First-principles data

According to transition-state theory on HSE06-D3(BJ)//r2SCAN+rVV10, the etch step (*Si)2(*SiF)Si• + CF4(g) → (*Si)2(*SiF)SiF + CF3(g) (the dangling bond taking F from CF4) on Si(100)-(2×1) passivated with one F per dimer atom (two per dimer) (1.18 nm² surface cell) (remark: this method missed its lab check on barriers; semilocal DFT tends to lower or remove radicals' barriers) has a log10 of the rate of crossing the barrier in s⁻¹ (from the gas at 1 Torr, per free site, 25 °C) of -18.8, a log10 of the rate of crossing the barrier in s⁻¹ (from the gas at 1 Torr, per free site, 250 °C) of -9.3, a log10 of the rate of crossing the barrier in s⁻¹ (from the gas at 1 Torr, per free site, 600 °C) of -4.0, a log10 of the rate constant of crossing the barrier in s⁻¹ (from the adsorbed state, 25 °C) of -10.7 and a log10 of the rate constant of crossing the barrier in s⁻¹ (from the adsorbed state, 250 °C) of -0.5.

According to transition-state theory on rev-vdW-DF2//r2SCAN+rVV10, the etch step (*GeH)(*Si)2SiH + H2O(g) → (*GeH)(*Si)SiH(OH) + *SiH (H2O breaking the Si-Si back bond) on (100) surface of Si0.5Ge0.5 in the 2×1 reconstruction with one H at each end of every dimer (Si site with initial bond lengths Si–H 1.49 Å, Si–Si 2.35 and 2.36 Å, Si–Ge 2.46 Å, cleavage of the 2.36 Å bond, 1.22 nm² surface cell) (remark: r2SCAN+rVV10 missed its lab check on barriers; one random arrangement of the alloy) has a log10 of the rate of crossing the barrier in s⁻¹ (from the gas at 1 Torr, per free site, 25 °C) of -18.1, a log10 of the rate of crossing the barrier in s⁻¹ (from the gas at 1 Torr, per free site, 250 °C) of -9.4, a log10 of the rate of crossing the barrier in s⁻¹ (from the gas at 1 Torr, per free site, 600 °C) of -4.6, a log10 of the rate constant of crossing the barrier in s⁻¹ (from the adsorbed state, 25 °C) of -12.6 and a log10 of the rate constant of crossing the barrier in s⁻¹ (from the adsorbed state, 250 °C) of -2.7.

At the transition-state theory on HSE06-D3(BJ)//r2SCAN+rVV10 level, the etch step (*O)Si(CH3)3 + HF(g) → *OH + SiF(CH3)3(g) (HF breaking the last Si-O back bond) on silylated alpha-cristobalite SiO2 (101) surface, 2.4 O-SiMe3 and 2.4 OH per square nanometer (1.63 nm² surface cell) (remark: r2SCAN+rVV10 missed its lab check on barriers) shows a log10 of the rate of crossing the barrier in s⁻¹ (from the gas at 1 Torr, per free site, 25 °C) of -13.7, a log10 of the rate of crossing the barrier in s⁻¹ (from the gas at 1 Torr, per free site, 250 °C) of -6.9, a log10 of the rate of crossing the barrier in s⁻¹ (from the gas at 1 Torr, per free site, 600 °C) of -3.2, a log10 of the rate constant of crossing the barrier in s⁻¹ (from the adsorbed state, 25 °C) of -11.4, a log10 of the rate constant of crossing the barrier in s⁻¹ (from the adsorbed state, 250 °C) of -1.1 and a log10 of the rate constant of crossing the barrier in s⁻¹ (from the adsorbed state, 600 °C) of 4.4.

At the transition-state theory on r2SCAN+rVV10 level, the reaction SiHCl3(g) → SiHCl2* + Cl* (dissociative adsorption) at the two atoms of one dimer (bare Ge and bare Ge) on otherwise Cl-passivated Ge(001)-2×1 surface (2.56 nm² surface cell) (remark: this method missed its lab check on barriers) shows a log10 of the rate of crossing the barrier in s⁻¹ (from the gas at 1 Torr, per free site, 300 °C) of -0.1, a log10 of the rate of crossing the barrier in s⁻¹ (from the gas at 1 Torr, per free site, 400 °C) of 0.0, a log10 of the rate of crossing the barrier in s⁻¹ (from the gas at 1 Torr, per free site, 500 °C) of 0.2, a log10 of the rate constant of crossing the barrier in s⁻¹ (from the adsorbed state, 300 °C) of 5.8, a log10 of the rate constant of crossing the barrier in s⁻¹ (from the adsorbed state, 400 °C) of 6.7 and a log10 of the rate constant of crossing the barrier in s⁻¹ (from the adsorbed state, 500 °C) of 7.4.

According to transition-state theory on r2SCAN+rVV10, the etch step *Al + *OH + HBr(g) → *Al-Br + H2O(g) (HBr turning OH into H2O) on AlN(10-10), with one OH on each top Al and one H on each top N (0.93 nm² cell) (remark: not checked against measurements; a barrierless path may exist; a higher saddle may lie on the way; the saddle covers only a later part of the step; the surface is metastable, as it has a lower form) has a log10 of the rate of crossing the barrier in s⁻¹ (from the gas at 1 Torr, per free site, 25 °C) of 0.9, a log10 of the rate of crossing the barrier in s⁻¹ (from the gas at 1 Torr, per free site, 250 °C) of 1.3, a log10 of the rate of crossing the barrier in s⁻¹ (from the gas at 1 Torr, per free site, 600 °C) of 1.5, a log10 of the rate constant of crossing the barrier in s⁻¹ (from the start of the path, 25 °C) of -1.8, a log10 of the rate constant of crossing the barrier in s⁻¹ (from the start of the path, 250 °C) of 4.5 and a log10 of the rate constant of crossing the barrier in s⁻¹ (from the start of the path, 600 °C) of 7.8.